{"formula": "Ti5MoN6", "sg": "I4/mmm", "xc": "vdW-DF-C09", "remark": "doubtful: it includes the strain energy of another functional's geometry", "excess enthalpy over a mechanical mixture of Pm-3m MoN and Pm-3m TiN [meV/atom]": -12.21}